Calculated properties

PBEsol predicts that trigonal HfV₄Se₁₀ [#164] (remark: doubtful: it includes the strain energy of another functional's geometry) has an energy of formation of -0.79 eV per atom.
r2SCAN+rVV10 predicts that SrAl2Si2O8 [P-3] has an energy of formation of -3.29 eV per atom.
PET-MAD-S 1.6+D3(BJ) (machine-learned potential) predicts that orthorhombic ZnCd₂Te₃ [#36] has a shear modulus (Hill average) of 15.17 GPa, a Young's modulus (Hill average) of 40.71 GPa, a highest zone-centre vibration of the computed cell of 180.1 cm⁻¹, an energy of mixing from ZnTe and CdTe in the P63mc structure of 1.570 meV/atom, a Poisson's ratio (Hill average) of 0.342 and a longitudinal speed of sound in a polycrystal of 3.302 km/s.
rVV10 gives trigonal Al₂B [#164] (keeping the Al₂C lattice) a lowest optical phonon at the zone centre (negative if imaginary) of 265.2 cm⁻¹.
HSE06 predicts that orthorhombic NiAu₂Cu [#47] has a density of states within about 0.2 eV of the Fermi level of 0.336 states/eV per atom, a mean Fermi velocity of 8.748 10⁵ m/s, a shear modulus (Hill average) of 44.38 GPa, a Young's modulus (Hill average) of 121.5 GPa, a Poisson's ratio (Hill average) of 0.369 and a longitudinal speed of sound in a polycrystal of 3.779 km/s.
PBEsol predicts that MoSi2-type Zr₂Pd [#139] has a lowest optical phonon at the zone centre (negative if imaginary) of 120.8 cm⁻¹.
HSE06 gives tetragonal WRu₃Al₂ [#123] (+1% biaxial strain parallel to (100)) (remark: without LO-TO splitting) a top optical phonon of 380 cm⁻¹.
optPBE-vdW predicts that monoclinic Rb₅HBr₃F [#8] has a volume of 35.2 Å³ per atom.
BLYP gives rhombohedral Mg₂AuZn₃ [#166] (remark: without LO-TO splitting) a top optical phonon of 267 cm⁻¹.
LDA predicts that BiSb3SSeTe4 [Cm] (remark: doubtful: it includes the strain energy of another functional's geometry) has an energy of formation of -0.16 eV per atom.
PBEsol+D3 gives tetragonal Al₃PAs₂ [#119] (+2% biaxial strain parallel to (001)) a volume of 22.2 Å³ per atom.
HSE06 gives monoclinic Li₂MgSnSe₂Te₂ [#5] a mean electron mass of 0.24 electron masses.
HSE06 gives tetragonal Li₂ScGaS₄ [#82] a calculated band gap of 3.91 eV.
RS-DDH gives trigonal CsCu₃O₂ [#164] a calculated band gap of 3.27 eV.
PBEsol gives trigonal Sc₃InAl₂N₆ [#164] a long-wavelength refractive index (mean over directions) of 2.892.
r2SCAN gives tetragonal Au₂AgIn₂Sn [#115] (-2.25% biaxial strain in (001), no Poisson relaxation) a lowest optical phonon at the zone centre (negative if imaginary) of 38.25 cm⁻¹.